Computed values

Calculations on RbSnSe2S (P-1) (at 300 K) with r2SCAN+rVV10 yield a median phonon group velocity (heat-carrying modes, minimum-κ direction) of 0.97 km/s and a median τph (heat carriers, lowest-κ direction) of 9.5 ps.
With r2SCAN, we obtain for Sr6GaRu2O12 (C2/m) (at 300 K) a median phonon mean free path for heat conduction of 29 nm, a thermal-conductivity-weighted median phonon group velocity of 3.1 km/s and a median lifetime of the phonons responsible for heat conduction of 9.0 ps.
Calculations on MgIn2O4 (Imma) with r2SCAN yield an rms displacement of O along the a axis at 298 K of 0.078 Å, a root-mean-square displacement of oxygen atoms along b at 298 K of 0.076 Å and a square root of the c-axis mean-square displacement (MSD) of O at 298 K of 0.076 Å.
Calculations on CaGe4O9 (C2) (at 300 K) with r2SCAN yield a median group velocity vg of the heat carriers in the direction of maximum thermal conductivity of 2.7 km/s and a median heat-carrier lifetime in the most thermally conductive direction of 6.4 ps.
Calculations on positive charge carriers (holes) in V2WO8 (Cm) with r2SCAN + SOC yield a Seebeck coefficient (1e+18 cm⁻³ doping, 600 K) of 747 μV K⁻¹, a Seebeck coefficient (1e+19 cm⁻³ doping, 600 K) of 549 μV K⁻¹, a Seebeck coefficient (1e+20 cm⁻³ doping, 600 K) of 352 μV K⁻¹ and a Seebeck coefficient (1e+21 cm⁻³ doping, 600 K) of 170 μV K⁻¹.
Calculations on positive charge carriers (holes) in Cu2ZrSe2S (C2/m) with r2SCAN + SOC (remark: The undoped crystal's own electrons and holes change the coefficient by 10 μV/K or more up to 10¹⁸ per cm³ at 600 K and up to 10¹⁹ at 900 K, and the second set's often at heavier doping and lower temperature too. Those values, of which some even have their sign reversed, hang on the gap, and on giving electrons and holes the same relaxation time. r2SCAN usually makes a gap too narrow. HSE06 gives these bands a gap of 1.15 eV) yield a peak τ-scaled power factor σS²/τ at 300 K of 8.9 ×10¹⁰ W/(m K² s), a peak τ-scaled power factor σS²/τ at 600 K of 25 ×10¹⁰ W/(m K² s) and a peak τ-scaled power factor σS²/τ at 900 K of 39 ×10¹⁰ W/(m K² s).
Calculations on Ba2CaCuFe2F14 (C2/c) with r2SCAN+U yield an enthalpy of formation of -3.28 eV per atom.
Calculations on K2Zn3O4 (C2/c) (at 300 K) with r2SCAN yield a frequency at which the normalised accumulated lattice thermal conductivity reaches 50% of 53 1/cm and a frequency at which the normalised accumulated lattice thermal conductivity reaches 90% of 170 1/cm.
Calculations on Mg6HfO8 (Fm-3m) (at 600 K) with r2SCAN yield a lattice thermal conductivity κL of 4.2 W/mK, a phonon thermal conductivity of the isotopically pure crystal of 4.2 W/mK, a κph with boundary scattering for 100 nm grains of 3.3 W/mK, a lattice thermal diffusivity of 1.1 mm²/s, an isochoric volumetric heat capacity of 3.68 MJ/(m³ K) and a heat-capacity-weighted anharmonic phonon linewidth as a percentage of frequency of 5.7.
Calculations on HfSnO4 (I-4m2) with r2SCAN (remark: signs depend on the cell's orientation) yield a linear electrooptic coefficient r51 (electronic only) of 0.03 pm/V and a linear electrooptic coefficient r13 (electronic only) of 0.03 pm/V.
With r2SCAN+U, we obtain for LaCrO4 (lanthanum chromate(V)) (I41/amd) a gravimetric heat capacity at constant volume (298 K) of 0.449 J/(g K).
With r2SCAN and r2SCAN+rVV10, we obtain for La5GaSe8 (I-4) (remark: signs depend on the cell's orientation) a linear electrooptic coefficient r63 (electronic only) of -0.50 pm/V, a linear electrooptic coefficient r13 (electronic only) of -0.11 pm/V, a linear electrooptic coefficient r41 (electronic only) of -0.52 pm/V and a linear electrooptic coefficient r51 (electronic only) of -0.11 pm/V.